Calculated properties

r2SCAN+rVV10 gives HfO$_{2}$:Y,H (P21/c monoclinic) with 3.12% cation-site Y and 1.56% anion-site H (stress-free, Hf$_{31}$YO$_{63}$H SQS supercell, one configuration) a mean atomic charge of Y from Bader analysis of 2.21 e, a mean atomic charge of Hf from Bader analysis of 2.72 e, a mean atomic charge of O from Bader analysis of -1.36 e and a mean atomic charge of H from Bader analysis of -0.64 e. r2SCAN+rVV10 gives ZrO$_{2}$ + 9.38 at.% Y + 9.38 at.% V (cation basis), orthorhombic Pbca, antipolar (stress-free, Zr$_{26}$Y$_{3}$V$_{3}$O$_{64}$ SQS supercell, one configuration) a mean atomic charge of Y from Bader analysis of 2.25 e, a mean atomic charge of Zr from Bader analysis of 2.68 e, a mean atomic charge of V from Bader analysis of 2.34 e and a mean atomic charge of O from Bader analysis of -1.30 e.